Computed values

Task: estimate the DFT-r2SCAN result for Ta₂MnAl₃ (213̄1) (R3̄m, no. 166).
Answer: E_surf 2.26 J/m2

Task: estimate the DFT-r2SCAN result for BaNi₂P₂ (102) (I4/mmm, no. 139) (no spin).
Answer: E_surf 0.79 J/m2

Task: estimate the r²SCAN+rVV10 result for the (110) surface of Sr7Bi3O2 (I4/mmm).
Answer: E_surf 0.60 J/m2

Task: estimate the DFT-r2SCAN result for the (021) surface of CaRhSn2 (Cmcm).
Answer: E_surf 0.82 J/m2

Q: What does DFT-r2SCAN give for Mg₃MoN₄ (010) (Pmn2₁, no. 31)?
A: The E_surf is 1.22 J/m2.

Task: estimate the r²SCAN+rVV10 result for LiSbTe₂ (011̄5) (R3̄m, no. 166).
Answer: E_surf 0.40 J/m2

Q: What does DFT-r2SCAN give for LuMoO₄ (101̄) (P1̄, no. 2)?
A: The E_surf is 0.85 J/m2.

Task: estimate the r²SCAN+rVV10 result for the (101) surface of ZnAl2Te4 (I-4) (remark: may be polar).
Answer: E_surf 0.52 J/m2

Task: estimate the r²SCAN+rVV10 result for NaCl-type protactinium nitride (100).
Answer: E_surf 2.20 J/m2

Task: estimate the DFT-r2SCAN result for the (102) surface of PaSc3Os4 (P4/mmm).
Answer: E_surf 2.28 J/m2

Task: estimate the r²SCAN+rVV10 result for the (11-20) surface of Ca3Au2Bi (P-3m1).
Answer: E_surf 0.77 J/m2

Task: estimate the DFT-r2SCAN result for sulvanite-type copper vanadium telluride (111) (remark: may be polar).
Answer: E_surf 0.53 J/m2